DFT results

compound	space group	case	method	result
rhombohedral Mo2W2Cr9	R3m	-	HSE	density of states N(E) averaged over approximately EF ± 0.4 eV 0.676 states/eV per atom; formation energy referenced to the R-3m phases of W4Cr9 and Mo4Cr9 -0.582 meV per atom
tetragonal Pt3CuNiAl3	I4mm	-	vdW-DF-C09	density of states N(E) averaged over approximately EF ± 0.4 eV 0.449 states/eV per atom
Hf5Ga2Sb	Fmmm	neutral Hf interstitial, 32-atom cell	GGA-PBEsol	density of states N(E) averaged over approximately EF ± 0.4 eV 0.819 states/eV per atom
monoclinic Ta3WS7Se	Cm	-	HSE	density of states N(E) averaged over approximately EF ± 0.4 eV 0.423 states/eV per atom
LaPt4Pd	P-6m2	In substituting for Pd, 1 in 6	SG4	density of states N(E) averaged over approximately EF ± 0.4 eV 0.680 states/eV per atom
Ca2Mg5As3N2	I4/mmm	neutral C interstitial, 24-atom cell	HSE	density of states N(E) averaged over approximately EF ± 0.4 eV 0.004 states/eV per atom
hexagonal HfCo2Ga	P6_3/mmc	W replacing Hf, W doping level: 25%	GGA-PBEsol	density of states N(E) averaged over approximately EF ± 0.4 eV 1.060 states/eV per atom
orthorhombic Sr4PdZn3	Pmm2	neutral vacancy on the Zn sublattice (site 3 of 3), 32 atoms per supercell	HSE	density of states N(E) averaged over approximately EF ± 0.4 eV 0.593 states/eV per atom
Ti2MoAlC2	P63mc	-	HSE12	density of states N(E) averaged over approximately EF ± 0.4 eV 0.233 states/eV per atom
MoPd2	I4/mmm	In substituting for Pd, 1 in 18	r²SCAN	density of states N(E) averaged over approximately EF ± 0.4 eV 0.726 states/eV per atom
orthorhombic Sn2CdTe3	Fmmm	-	r2SCAN+SOC	density of states N(E) averaged over approximately EF ± 0.4 eV 0.192 states/eV per atom
Sr2Zn4GaSn3	P-4m2	-	HSE	density of states N(E) averaged over approximately EF ± 0.4 eV 0.218 states/eV per atom
orthorhombic pentatantalum trisilicide (Ta5Si3)	Fmmm	Bi replacing Si (9-fold site), 1-in-12 replacement	r²SCAN	density of states N(E) averaged over approximately EF ± 0.4 eV 0.386 states/eV per atom
Ba6IrPtAu2	R3	neutral Pt interstitial, 30-atom cell	SG4	density of states N(E) averaged over approximately EF ± 0.4 eV 0.605 states/eV per atom
Y2Ru3CoSi4	P-4m2	-	HISS	density of states N(E) averaged over approximately EF ± 0.4 eV 0.293 states/eV per atom
tetragonal Pt2CuAl	P4/mmm	-	DFT-LDA	density of states N(E) averaged over approximately EF ± 0.4 eV 0.202 states/eV per atom